DFT results

the aqueous cleavage of the Ge-O bond of GeH3-OH by HF, 3 further explicit waters, etchant at 1 mol/L, associative path by LC-ωPBE-D3(BJ)/SMD//B3LYP-D4 (remark: this method missed its lab check) -> Gibbs energy barrier at 25 °C (largest rise from the reactants or any minimum reached first) 64.7 kJ/mol, log10 of the Eyring rate per bond in s⁻¹ (25 °C, 1 mol/L of etchant) 1.5
oxidation of Ga(OH)₂(H₂O)-AsH₂ (cluster representation of GaAs) at its Ga–As bond by the aqueous H₂O₂/H₃O⁺ system, 3 further explicit waters, etchant at 1 mol/L, its parts already together, an alternative to the lowest path found, one-step oxidation by PBE0-D3(BJ)/SMD//B3LYP-D4 (remark: this method missed its lab check; a closed shell was kept, though an open one is lower; the metal has fewer neighbors than in many solids, so may react far more easily than its film; the metal may hold too few waters; ωB97M-V's barriers on metals are below measured ones) -> Gibbs energy barrier at 25 °C (largest rise from the reactants or any minimum reached first) 98.5 kJ/mol
aqueous GeH(GeH₃)₂-H + HF₂⁻ reaction (Ge–H scission in a cluster model of Ge), direct mechanism with no adduct intermediate, 3 additional explicit waters, etchant concentration 1 mol/L by DLPNO-CCSD(T)/CBS//B3LYP-D4 plus ωB97M-V/SMD solvation (remark: this method missed its lab check; ωB97M-V's barriers for Ge and SiGe are far above those from measured etch rates) -> Gibbs energy barrier at 25 °C (largest rise from the reactants or any minimum reached first) 154.1 kJ/mol, log10 of the Eyring rate per bond in s⁻¹ (25 °C, 1 mol/L of etchant) -14.2
aqueous-phase hydrolysis of the Si-Sn linkage by water in the SiF₃-SnH₃ cluster representing SiGeSn, 3 additional explicit water molecules, pure water, associative mechanism by r²SCAN-D4/SMD//B3LYP-D4 (remark: this method missed its lab check) -> Gibbs energy barrier at 25 °C (largest rise from the reactants or any minimum reached first) 39.1 kJ/mol, log10 of the Eyring rate per bond in s⁻¹ (25 °C, in pure water) 5.9
aqueous Si-O scission with NH₃ as the etching species (Si(OSiH₃)F₂-OSiH₃ cluster for SiO₂), associative attack at 1 molar etchant, with 3 more water molecules included explicitly by ωB97M-V/SMD//B3LYP-D4 (remark: this method missed its lab check) -> Gibbs energy barrier at 25 °C (largest rise from the reactants or any minimum reached first, even off the path) 65.1 kJ/mol, log10 of the Eyring rate per bond in s⁻¹ (25 °C, 1 mol/L of etchant) 1.4, log10 of the second-order Eyring rate constant per bond in L mol⁻¹ s⁻¹ (25 °C, dilute limit) 4.2
breaking of the Si-N bond by OH⁻(aq) in SiN_x modeled as the cluster Si(NH₂)(OH)₂-N(SiH₃)₂, associative attack at 1 molar etchant, with 3 more water molecules included explicitly by ωB97M-V/C-PCM//B3LYP-D4 (remark: this method missed its lab check; ωB97M-V's Si-N barriers are far below those from measured etch rates) -> Gibbs energy barrier at 25 °C (largest rise from the reactants or any minimum reached first) 52.0 kJ/mol, log10 of the Eyring rate per bond in s⁻¹ (25 °C, 1 mol/L of etchant) 3.7
the aqueous cleavage of the Si-O bond of SiF3-OSi(OH)3 (a cluster model of SiO2) by acid hydrolysis with H3O⁺, 3 further explicit waters, etchant at 1 mol/L, associative path by r²SCAN-D4/SMD//B3LYP-D4 (remark: this method missed its lab check; probably too high, as the hydronium must stay beside the bond) -> Gibbs energy barrier at 25 °C (largest rise from the reactants or any minimum reached first) 63.3 kJ/mol, log10 of the Eyring rate per bond in s⁻¹ (25 °C, 1 mol/L of etchant) 1.7
aqueous cleavage of the Si-O bond of Si(CH3)(OH)2-OSiH3 (a cluster model of a low-k organosilicate) by HF with acetic acid, associative route in 1 M pre-associated etchant with 3 extra explicit solvent waters by LC-ωPBE-D3(BJ)/SMD//B3LYP-D4 (remark: this method missed its lab check) -> Gibbs energy barrier at 25 °C (largest rise from the reactants or any minimum reached first) 61.4 kJ/mol, log10 of the Eyring rate per bond in s⁻¹ (25 °C, 1 mol/L of preassociated etchant) 2.0
aqueous cleavage of the Si-O bond of Si(OH)3-OB(OH)3⁻ (a cluster model of borosilicate glass) by water (helped by H3PO4), associative attack at 1 molar etchant, with 3 more water molecules included explicitly by ωB97M-V/SMD//B3LYP-D4 (remark: this method missed its lab check) -> Gibbs energy barrier at 25 °C (largest rise from the reactants or any minimum reached first) 74.7 kJ/mol, log10 of the Eyring rate per bond in s⁻¹ (25 °C, 1 mol/L of etchant) -0.3, log10 of the second-order Eyring rate constant per bond in L mol⁻¹ s⁻¹ (25 °C, dilute limit) 2.8
Hf–N bond cleavage in Hf(OH)₃-NHHf(OH)₃ (a cluster model of an oxidized hafnium nitride surface) by HCl in aqueous solution, microsolvated by 3 additional H2O, c(preassociated etchant) = 1 mol/L, entering ligand first adds to the metal center by PBE0-D3(BJ)/SMD//B3LYP-D4 (remark: this method missed its lab check; the metal has fewer neighbors than in many solids, so may react far more easily than its film; the metal may hold too few waters; ωB97M-V's barriers on metals are below measured ones; forms with a further bridge, which can be much lower, were left out) -> Gibbs energy barrier at 25 °C (largest rise from the reactants or any minimum reached first) 56.9 kJ/mol, log10 of the Eyring rate per bond in s⁻¹ (25 °C, 1 mol/L of preassociated etchant) 2.8
cleavage by aqueous HF of the Si–N bond of Si(NH₂)₂-NH in cyclic Si(NH₂)₂NH(SiH₂NH)₂, a cluster model for silicon nitride, associative attack at 1 molar etchant, with 3 more water molecules included explicitly by ωB97M-V/SMD//B3LYP-D4 (remark: this method missed its lab check; probably overstates the barrier, as another protonated group would leave first; ωB97M-V's Si-N barriers are far below those from measured etch rates) -> Gibbs energy barrier at 25 °C (largest rise from the reactants or any minimum reached first) 45.9 kJ/mol, log10 of the Eyring rate per bond in s⁻¹ (25 °C, 1 mol/L of etchant) 4.7
aqueous GeH(GeH₃)₂-H + OH⁻ reaction (Ge–H scission in a cluster model of Ge), explicit solvation by 4 further H2O, 1 mol dm⁻³ etchant, direct mechanism involving no adduct, as an alternative to the lowest route found by ωB97M-V/SMD//B3LYP-D4 (remark: this method missed its lab check; ωB97M-V's barriers for Ge and SiGe are far above those from measured etch rates) -> Gibbs energy barrier at 25 °C (largest rise from the reactants or any minimum reached first) 133.2 kJ/mol
the aqueous cleavage of the Ga-P bond of GaCl2(H2O)-PH2 (a cluster model of GaP) by water, 3 further explicit waters, in pure water, hydrolysis by PBE0-D3(BJ)/SMD//B3LYP-D4 (remark: this method missed its lab check; the metal has fewer neighbors than in many solids, so may react far more easily than its film; the metal may hold too few waters; ωB97M-V's barriers on metals are below measured ones) -> Gibbs energy barrier at 25 °C (largest rise from the reactants or any minimum reached first) 50.9 kJ/mol, log10 of the Eyring rate per bond in s⁻¹ (25 °C, in pure water) 3.9
aqueous cleavage of the Si-N bond of Si(OH)2-NH in the ring Si(OH)2NH(SiH2NH) (a cluster model of silicon nitride) by HF with H3O⁺, associative route in 1 M pre-associated etchant with 3 extra explicit solvent waters by ωB97M-V/SMD//B3LYP-D4 (remark: this method missed its lab check; ωB97M-V's Si-N barriers are far below those from measured etch rates) -> Gibbs energy barrier at 25 °C (largest rise from the reactants or any minimum reached first, even off the path) 9.1 kJ/mol, log10 of the Eyring rate per bond in s⁻¹ (25 °C, 1 mol/L of preassociated etchant) 11.2
breaking of the Si-N bond by H₂F₃⁻(aq) in SiN_x modeled as the cluster Si(OH)₃-NHSiH₃, associative attack at 1 molar etchant, with 3 more water molecules included explicitly by ωB97M-V/SMD//B3LYP-D4 (remark: this method missed its lab check; ωB97M-V's Si-N barriers are far below those from measured etch rates) -> Gibbs energy barrier at 25 °C (largest rise from the reactants or any minimum reached first) 50.9 kJ/mol, log10 of the Eyring rate per bond in s⁻¹ (25 °C, 1 mol/L of etchant) 3.9, log10 of the second-order Eyring rate constant per bond in L mol⁻¹ s⁻¹ (25 °C, dilute limit) 3.9
the aqueous cleavage of the Si-N bond of Si(NH2)2F-NHSiH3 (a cluster model of silicon nitride) by acid hydrolysis with H3O⁺, 6 further explicit waters, etchant at 1 mol/L, associative path by r²SCAN-D4/SMD//B3LYP-D4 (remark: this method missed its lab check; probably overstates the barrier, as another protonated group would leave first; ωB97M-V's Si-N barriers are far below those from measured etch rates) -> Gibbs energy barrier at 25 °C (largest rise from the reactants or any minimum reached first) 26.3 kJ/mol, log10 of the Eyring rate per bond in s⁻¹ (25 °C, 1 mol/L of etchant) 8.2